Crystal & Symmetry & Case & Functional & Remark & Result \\
\hline
ilmenite-type calcium tin oxide & - & N$_{O}$ & r2SCAN with HSE06 band edges & - & (0/1-) acceptor level above the valence band 2.75 eV; (0/1-) acceptor level below the conduction band 2.05 eV \\
Au$_{2}$PtPdBa$_{6}$ & R3, rhombohedral & - & r2SCAN & - & platinum electric field gradient (V$_{zz}$) -0.59 ×10²¹ V/m²; Pt-site field-gradient asymmetry parameter 0.00 \\
α-germanium monotelluride & - & - & rVV10 & - & C$_{33}$ 38.0 GPa; C$_{44}$ 22.8 GPa; C$_{66}$ 30.8 GPa \\
CuYBaTe$_{2}$Se & Cmcm, orthorhombic & N$_{Te}$ & HSE06 & further charges may be stable & (0/1-) acceptor level above the valence band 0.11 eV; (0/1-) acceptor level below the conduction band 1.17 eV \\
RuY$_{2}$Sr & P4/mmm, tetragonal & - & r2SCAN & - & density of states at the Fermi energy 0.16 per eV per atom \\
normal spinel magnesium aluminum oxide & - & vanadium at the magnesium position, in the growth limit that most favours this defect & r2SCAN with HSE06 band edges & - & E$_{f}$(q = +3, E$_{F}$ = E$_{VBM}$) -8.02 eV; E$_{f}$(q = +2, E$_{F}$ = E$_{VBM}$) -6.16 eV; E$_{f}$(q = +1, E$_{F}$ = E$_{VBM}$) -3.66 eV; E$_{f}$(q = 0, E$_{F}$ = E$_{VBM}$) 1.62 eV; E$_{f}$(q = -1, E$_{F}$ = E$_{VBM}$) 8.80 eV \\
RhCa$_{3}$NaO$_{6}$ & R$\bar{3}$c, rhombohedral & - & r2SCAN shifted to the HSE06 gap & - & direct contribution to the absorption coefficient at 589 nm 11 per μm \\
Pt$_{6}$IrMn & C2/m, monoclinic & - & r2SCAN & - & absolute value of eQV_zz/h at the iridium nucleus 58.1 MHz; highest NQR transition frequency for Ir 30.4 MHz \\
CrFe2C & Pnma & - & r2SCAN with spin–orbit coupling & - & m$_{L}$(Cr) with spins along the c direction -0.010 Bohr magnetons; orbital magnetic moment of iron with spins along the a axis 0.045 Bohr magnetons \\
IrRuSrGe$_{2}$ & I$\bar{4}$m2, tetragonal & 193Ir Mössbauer spectrum & r2SCAN & - & ΔE$_{Q}$(Ir) 2.25 mm/s; iridium electric field gradient (V$_{zz}$) 14.6 ×10²¹ V/m²; Ir-site field-gradient asymmetry parameter 0.00 \\
PuRh2 & Fd-3m & - & r2SCAN & - & lightness (L*) 83; a* value 1; yellowness (b*) 5; CIELAB chroma C* 5 \\
a-Al$_{0.8}$Zr$_{0.2}$O$_{1.37}$N$_{0.15}$/GaN heterojunction & - & - & r2SCAN & a learned potential made the glass & gate dielectric density 3.585 g/cm^3; insulator's high-frequency relative permittivity ε$_{∞}$ 3.282 \\